formula	symmetry	system	method	remark	result
PtAl2	Fm-3m	interstitial Cl, another low site, Cl next to 2 Al and 2 Pt, host Al displaced off the lattice sites, 1.57 Å from the nearest ideal Al site	PBEsol on rescaled r2SCAN geometries	not checked against measurements; a lower, broken-up form of the interstitial isn't counted	relative energy E_rel with respect to the site most favoured by r2SCAN (Cl with 3 Pt and 4 Al neighbours, host Al pushed off its lattice site, no zero-point correction) 0.24 eV
substitutional O2 at the Se site in a freestanding InSe monolayer	-	-	dielectric-dependent range-separated hybrid r2SCAN	a charge is only barely stable	favored charge state with the Fermi energy at the gap centre 0.00 e; highest stable charge state 1 e; q_min (stable charge states) -2 e
wurtzite CoO(0001) with 5.7 bridging OH per nm² (a model of cobalt's native oxide)	-	reaction O-H* + HfCl4 → O-HfCl3* + HCl, 1.40 nm² cell, gas at 10 Pa	transition-state theory on r2SCAN+rVV10	this method missed its lab check on sticking probabilities; other bonds change too; the products lie above the transition state; the saddle covers only an earlier part of the step; the saddle covers only part of the step; with estimated vibrations	log10 of the probability of reaction per gas-surface collision at 250 °C 0.0
Al(CH3CH(CH2)CH3)* + H* → Al* + CH3CH(CH3)CH3* on Al/Rh-terminated RhAl(110)	-	-	optB88-vdW//rev-vdW-DF2	the same calculation in rev-vdW-DF2 missed its lab check	reaction barrier referenced to the separately adsorbed reactants 1.75 eV
amorphous Ga2O3 (a-Ga2O3)	-	Ga atom (bonded to 4 O; to 5 O without the defect; 2.47 Å from the defect) at interstitial H (charge +1; as a hydroxyl; nearest metals Ga at 2.4 Å, Ga at 2.5 Å, Ga at 2.5 Å, Ga at 2.7 Å and Ga at 2.8 Å)	HSE06 on r2SCAN geometries	such values missed their lab check; a learned potential made the glass	⁷¹Ga quadrupole coupling constant (C_Q) 12.5 MHz
CHC adsorbate on the Al termination of θ-CuAl2(001) with an existing oxygen adlayer of 13.7 atoms nm⁻²	-	1.46 nm² surface supercell	r2SCAN+rVV10//rev-vdW-DF2	the same calculation in rev-vdW-DF2 missed its lab check on clean surfaces; the surface itself rearranges; the layer rearranges into a lower form than its reference; the layer has a lower arrangement that the search missed; may include a further rebuilding of the surface	formation energy (reference species: CH4(g), H2(g)) 3.60 eV; change in adsorption energy relative to the clean surface (positive = weaker binding) -0.04 eV
Cd adatom on free-standing 1H-WSe2 monolayer with a W monovacancy	-	binding site reached from above, in-plane periodic sheet, 80 atoms per cell excluding the adatom	HSE06+rVV10 on r2SCAN+rVV10 geometries	-	highest occupied molecular orbital (HOMO) energy with respect to the vacuum on the atom's side of the sheet -5.32 eV; LUMO level, with the atom-side vacuum level as zero -4.69 eV
interstitial H at the coincidence interface of Pnma NiSi(010) with Ta-terminated WC-type TaN(0001)	-	one solute atom per 1.42 nm², matched at 5:19 surface cells, rotated by 7.4°, TaN strained by 3.5% and -3%	DFT (r2SCAN)	not checked against measurements; an idealized interface, with no sites tried inside the TaN; the host has moments that may be an artifact; the conductor would break within itself first	energy to move a solute from an interstitial site in bulk NiSi to the NiSi fracture surface (negative if bound) -1.49 eV
surface-bound CH3 on the (111) facet of iridium	-	1.03 nm² surface supercell	optB88-vdW//rev-vdW-DF2	a forced packing, past saturation	mean adsorption energy per adsorbate at 11.6 per nm² (negative values mean binding) -1.48 eV
ZnInGaO4	R3m	substitutional Ir impurity at the Ga site, μ_i = μ_i(pure element) for every species	hybrid DFT (HSE06)	a hybrid suits this metal reservoir poorly; not checked against measurements	E_f(q = -1, E_F = E_VBM) 8.63 eV
amorphous ternary oxide containing gallium and zinc in a mole ratio of 1 to 1	-	Zn atom (bonded to 5 O; 3.99 Å from the defect) at an O vacancy holding one H (charge -1; as H on metal; the missing O was bonded to 2 Ga and 2 Zn; nearest metals Ga at 1.3 Å, Zn at 1.8 Å, Zn at 2.1 Å, Zn at 3.2 Å and Zn at 3.4 Å)	DFT (r2SCAN)	not checked against measurements; a learned potential made the glass; metals trap two of the electrons, and in HSE06 such forms are almost never as stable as charge +1; without the cell's charged background, about 0.2 eV higher per unit of positive charge; with the core hole its sign may differ	initial-state ΔBE(Zn 1s) vs. the Zn mean in the defect-free film 0.20 eV; Zn 1s BE shift (initial state only, same atom, defective minus pristine) 0.06 eV
amorphous Si3N4 bearing 4.3 NH2 and 4.3 NH nm⁻² compared with amorphous SiO2 bearing 4.1 OH nm⁻²	-	initial uptake of HfCl4 after the inhibitor bis(dimethylamino)dimethylsilane (100 Pa; a layer with a one-molecule gap in each cell wherever it stays), p_precursor = 10 Pa	transition-state theory on optB88-vdW//r2SCAN+rVV10 (no better than guessing on published processes)	r2SCAN+rVV10 missed its lab check on sticking probabilities; first steps on ideal surfaces, not a film's selectivity; one patch of a glass that a learned potential made; the slab has a lower form; this approach missed its lab check on selectivity; uptake on Si3N4 may be too high; uptake on SiO2 may be too high	decadic logarithm of the uptake rate ratio r(Si3N4)/r(SiO2) at 150 °C 0.1; decadic logarithm of the uptake rate ratio r(Si3N4)/r(SiO2) at 250 °C 0.5; decadic logarithm of the uptake rate ratio r(Si3N4)/r(SiO2) at 350 °C 1.0
Si dangling bond (backed by three N) with added OH near the interface of Si3N4 on the polar faces of GaN	-	1.0 Å inside the a-Si3N4 layer, measured from interface 2 with the N-face (000-1) of GaN	HISS	one site in one model; shallow levels aren't counted; a lower structure may be missing	equilibrium defect charge state across the full band gap of GaN 0.00 e
GaN	-	substitutional Mn impurity at the Ga site, q = -1, S = 5/2, n_def = 1×10²⁰ cm⁻³, without phonon–carrier scattering, orientational average	PBEsol (partly with r2SCAN force constants) + T-matrix and Boltzmann transport	the same calculation in r2SCAN missed its lab check on dopants that give free carriers; the defect's scattering is probably a little low; leaves out scattering by the defect's spin or reorientation	κ_ph at 300 K for a 20 nm phonon-boundary scattering length 17.7 W/m-K; κ_ph at 300 K for a 100 nm phonon-boundary scattering length 43.3 W/m-K; κ_ph at 300 K for a 1000 nm phonon-boundary scattering length 91.5 W/m-K
freestanding (001)-oriented ZrO2 thin film 6 cation layers thick, cut from the ferroelectric orthorhombic Pca2_1 phase	-	P along c, 1 Cl⁻ added to the P+ surface and 1 H⁺ to the P− surface per 27 Å²	r2SCAN+rVV10	not checked against measurements	average Bader charge per cation in cation layer 1 from the P+ surface 2.61 e; average Bader charge per cation in cation layer 2 from the P+ surface 2.68 e; average Bader charge per cation in cation layer 3 from the P+ surface 2.68 e; average Bader charge per cation in cation layer 4 from the P+ surface 2.68 e; average Bader charge per cation in cation layer 5 from the P+ surface 2.68 e; average Bader charge per cation in cation layer 6 from the P+ surface 2.63 e
TiN	-	substitutional Sc impurity at the Ti site	DFT (PBEsol)	not checked against measurements	ΔE^f (hydrostatic, ΔV/V_0 = -1.5%) 86 meV; ΔE^f (hydrostatic, ΔV/V_0 = +1.5%) -84 meV; formation energy relative to the unstrained crystal at -2% biaxial strain in the (001) plane 193 meV; formation energy relative to the unstrained crystal at +2% biaxial strain in the (001) plane -170 meV; formation energy change ΔE_form (uniaxial stress ∥ [100], -1% strain) 40 meV; formation energy change ΔE_form (uniaxial stress ∥ [100], +1% strain) -36 meV